* tetragonal BiCuOS (P4/nmm): an optimally tuned hybrid (PBE-based, with a spin-orbit correction) theoretical optimally tuned hybrid-functional separation between the lowest direct gap and the fundamental gap 0.13 eV
* chalcopyrite LiGaTe2: an optimally tuned hybrid (PBE-based, with a spin-orbit correction) theoretical optimally tuned hybrid-functional separation between the lowest direct gap and the fundamental gap 0.15 eV
* monoclinic indium aluminum telluride InAlTe3 (Cc): an optimally tuned hybrid (PBE-based, with a spin-orbit correction) theoretical optimally tuned hybrid-functional separation between the lowest direct gap and the fundamental gap 0.07 eV
* orthorhombic ZnSiN2 (Pna21): an optimally tuned hybrid (PBE-based, with a spin-orbit correction) theoretical optimally tuned hybrid-functional separation between the lowest direct gap and the fundamental gap 0.30 eV
* YAl2N3 (Cmc21): an optimally tuned hybrid (PBE-based, with a spin-orbit correction) theoretical optimally tuned hybrid-functional separation between the lowest direct gap and the fundamental gap 0.16 eV
* tetragonal aluminum bismuth phosphide Al2BiP (I-42d): an optimally tuned hybrid (PBE-based, with a spin-orbit correction) theoretical optimally tuned hybrid-functional separation between the lowest direct gap and the fundamental gap 0.00 eV
* ZrSn2O6 (P42/mnm): an optimally tuned hybrid (PBE-based, with a spin-orbit correction) theoretical optimally tuned hybrid-functional separation between the lowest direct gap and the fundamental gap 0.00 eV
* orthorhombic InSbSe (Pbam): an optimally tuned hybrid (PBE-based, with a spin-orbit correction) theoretical optimally tuned hybrid-functional separation between the lowest direct gap and the fundamental gap 0.00 eV
* rhombohedral MgCdTeSe (R3m): an optimally tuned hybrid (PBE-based, with a spin-orbit correction) theoretical optimally tuned hybrid-functional separation between the lowest direct gap and the fundamental gap 0.00 eV
* monoclinic Zn3P2S8 (C2): an optimally tuned hybrid (PBE-based, with a spin-orbit correction) theoretical optimally tuned hybrid-functional separation between the lowest direct gap and the fundamental gap 0.08 eV
* RbLuZnSe3 (Cmcm): an optimally tuned hybrid (PBE-based, with a spin-orbit correction) theoretical optimally tuned hybrid-functional separation between the lowest direct gap and the fundamental gap 0.08 eV
* Zn2SiO4-IV: an optimally tuned hybrid (PBE-based, with a spin-orbit correction) theoretical optimally tuned hybrid-functional separation between the lowest direct gap and the fundamental gap 0.00 eV
* α-Sr3(PO4)2 (R-3m): an optimally tuned hybrid (PBE-based, with a spin-orbit correction) theoretical optimally tuned hybrid-functional separation between the lowest direct gap and the fundamental gap 0.17 eV
* trigonal barium magnesium antimonide BaMg2Sb2 (P-3m1): an optimally tuned hybrid (PBE-based, with a spin-orbit correction) theoretical optimally tuned hybrid-functional separation between the lowest direct gap and the fundamental gap 0.77 eV
* rhombohedral KBS2 (R-3c): an optimally tuned hybrid (PBE-based) theoretical optimally tuned hybrid-functional separation between the lowest direct gap and the fundamental gap 0.01 eV, tuned short-range Fock exchange fraction α 37.7 %, mean-square spread of the Wannier orbital chosen for optimal tuning 4.28 Å²
* orthorhombic lithium strontium arsenide LiSrAs (Pnma): an optimally tuned hybrid (PBE-based, with a spin-orbit correction) theoretical optimally tuned hybrid-functional separation between the lowest direct gap and the fundamental gap 0.00 eV
* Zn5Se4S (I-4): an optimally tuned hybrid (PBE-based, with a spin-orbit correction) theoretical optimally tuned hybrid-functional separation between the lowest direct gap and the fundamental gap 0.00 eV
* CaWN3 (C2/m): an optimally tuned hybrid (PBE-based, with a spin-orbit correction) theoretical optimally tuned hybrid-functional separation between the lowest direct gap and the fundamental gap 0.05 eV
* triclinic LaBN2 (P-1): an optimally tuned hybrid (PBE-based, with a spin-orbit correction) theoretical optimally tuned hybrid-functional separation between the lowest direct gap and the fundamental gap 0.16 eV
* tetragonal ZnAl2GeN4 (I-42m): an optimally tuned hybrid (PBE-based, with a spin-orbit correction) theoretical optimally tuned hybrid-functional separation between the lowest direct gap and the fundamental gap 0.00 eV
* rhombohedral lithium silver fluoride LiAgF2 (R-3m): an optimally tuned hybrid (PBE-based, with a spin-orbit correction) theoretical optimally tuned hybrid-functional separation between the lowest direct gap and the fundamental gap 1.70 eV
* tetragonal K3O(NO2) (I4cm), permittivity: HSE06: an optimally tuned hybrid (PBE-based, from HSE06's permittivity) theoretical optimally tuned hybrid-functional separation between the lowest direct gap and the fundamental gap 0.08 eV, tuned short-range Fock exchange fraction α 26.5 %, mean-square spread of the Wannier orbital chosen for optimal tuning 1.40 Å²
* monoclinic zirconium sulfide ZrS3 (P21/m): an optimally tuned hybrid (PBE-based, with a spin-orbit correction) theoretical optimally tuned hybrid-functional separation between the lowest direct gap and the fundamental gap 0.08 eV
* Na2Sb4O11 (R-3c): an optimally tuned hybrid (PBE-based, with a spin-orbit correction) theoretical optimally tuned hybrid-functional separation between the lowest direct gap and the fundamental gap 0.00 eV
* monoclinic BaCuSiTe3 (Pc): an optimally tuned hybrid (PBE-based, with a spin-orbit correction) theoretical optimally tuned hybrid-functional separation between the lowest direct gap and the fundamental gap 0.12 eV
* BaTe2O6 (Cmcm): an optimally tuned hybrid (PBE-based, with a spin-orbit correction) theoretical optimally tuned hybrid-functional separation between the lowest direct gap and the fundamental gap 0.68 eV
* pyrite-type ZnSe2: an optimally tuned hybrid (PBE-based, with a spin-orbit correction) theoretical optimally tuned hybrid-functional separation between the lowest direct gap and the fundamental gap 0.34 eV
* orthorhombic magnesium vanadium oxide Mg3V2O8 (Cmce): an optimally tuned hybrid (PBE-based) theoretical optimally tuned hybrid-functional separation between the lowest direct gap and the fundamental gap 0.01 eV, tuned short-range Fock exchange fraction α 23.5 %, mean-square spread of the Wannier orbital chosen for optimal tuning 0.99 Å²
* rhombohedral Y4Ti3GeO14 (R-3m): an optimally tuned hybrid (PBE-based, with a spin-orbit correction) theoretical optimally tuned hybrid-functional separation between the lowest direct gap and the fundamental gap 0.19 eV
* rhombohedral GaAlAsP (R3m): an optimally tuned hybrid (PBE-based, with a spin-orbit correction) theoretical optimally tuned hybrid-functional separation between the lowest direct gap and the fundamental gap 0.23 eV
* monoclinic InTaO4: an optimally tuned hybrid (PBE-based, with a spin-orbit correction) theoretical optimally tuned hybrid-functional separation between the lowest direct gap and the fundamental gap 0.18 eV
* rhombohedral scandium iridium oxide Sc3IrO6 (R-3): an optimally tuned hybrid (PBE-based, with a spin-orbit correction) theoretical optimally tuned hybrid-functional separation between the lowest direct gap and the fundamental gap 0.02 eV